Simulation summary

revPBE predicts that Mg6S5Te [P3m1] has a volume per atom of 25.8 Å³/atom.
LDA gives ordered ScTe<sub>0.5</sub>Se<sub>0.5</sub> [No. 156] a heat of formation of -1.33 eV atom⁻¹.
PBE gives RuNb<sub>3</sub>O<sub>8</sub> [No. 71] (remark: doubtful: it includes the strain energy of another functional's geometry) a heat of formation of -2.26 eV atom⁻¹.
HSE06 predicts that Ba<sub>2</sub>ScNbO<sub>6</sub> [No. 123] has a calculated minimum direct energy gap of 1.983 eV.